Computed values

With SCAN, we obtain for V_Se (q = 0) in tetragonal GeSe2 (I-42d, #122) (Ge-rich environment, 30 atoms per supercell) (remark: doubtful: it includes the strain energy of another functional's geometry) an E_form of 1.0 eV. Calculations on W_Si (q = 0) (next to 1 Mo, 4 Nb and 5 Si) in orthorhombic Nb2WMoSi8 (niobium tungsten molybdenum silicide) (Cmm2, #35) (36-atom cell, chemical potentials of the pure elements) with optB88-vdW (remark: doubtful: it includes the strain energy of another functional's geometry) yield an E_form of 2.6 eV. With MACE-MPA-0 (machine-learned potential), we obtain for Ga_Zn (q = 0) in trigonal ZnGa2GeO6 (P-3m1, #164) (40-atom cell, chemical potentials of the pure elements) an E_form of -2.0 eV. With vdW-DF2, we obtain for P_Cr (q = 0) in tetragonal CrPd5P (chromium palladium phosphide) (P4/mmm, #123) (28-atom cell, chemical potentials of the pure elements) an E_form of 0.3 eV.